Simulation summary

Compound, Space group, Case, Functional, Remark, Result, observed
Ba2HfPbO6, P4/mmm, uniaxially strained by -2.4% along [001], PBEsol, doubtful, harmonic mean of the directional hole effective masses 1.380 mₑ, -
AlBP2, P3m1, -, r²SCAN, -, theoretical density 2.599 g/cm^3; nearest-neighbor distance averaged over all atoms 2.100 Å; unit-cell edge length a 3.508 Å; c lattice constant 17.93 Å, -
Mg6InSn, P4/mmm, -, SevenNet-0 (machine-learned potential), -, E_form -0.1 eV/atom, -
HfSnS2Se2, P2/m, -, PBE+D3(BJ), -, incompressibility 35 GPa, -
inverse spinel magnesium orthostannate, Imma, -, r²SCAN, -, Hill shear modulus 74.90 GPa; Young's modulus (Voigt–Reuss–Hill average) 192.0 GPa; Poisson's ratio (Hill) 0.282; longitudinal wave velocity of the polycrystalline aggregate 7.198 km s⁻¹; aggregate shear-wave velocity VS 3.969 km s⁻¹, "Mg2SnO4 (spinel, Fd-3m): longitudinal speed of sound 6.83 km/s (polycrystal), transverse speed of sound 3.91 km/s (polycrystal)"
ZrWN2, P-3m1, -, PBE, -, mean density of states in a window of roughly ±0.2 eV centred on EF 0.303 states/eV per atom, -
NbW2MoSi8, Cmmm, "+3% biaxial strain in the (100) plane, other dimensions held", PET-OMat-S (machine-learned potential), -, total energy per atom referenced to zero strain 38.86 meV atom⁻¹; mean in-plane normal stress in the tension-positive convention 13.74 GPa, -
CsAu3Se2, P-3m1, -, PBEsol, -, harmonic mean of the directional hole effective masses 0.408 mₑ; Hill shear modulus 6.32 GPa; Young's modulus (Voigt–Reuss–Hill average) 16.38 GPa; C11 27.96 GPa; C12 11.19 GPa, -